Calculated properties

Crystal; Symmetry; System; Theory; Remark; log10 of the vacancy-to-host-atom ratio at which half of the iodine is trapped at 100 °C; log10 of the vacancy-to-host-atom ratio at which half of the iodine is trapped at 400 °C; log10 of the vacancy-to-host-atom ratio at which half of the iodine is trapped at 800 °C
RuAl; Pm3̄m; V_Ru–I complex; r2SCAN+rVV10 on rescaled r2SCAN geometries; "not checked against measurements; the lowest interstitial has a host atom off its site, which may take a high barrier to reach; the small cell strains the interstitial, raising its energy"; -86.7; -48.0; -30.0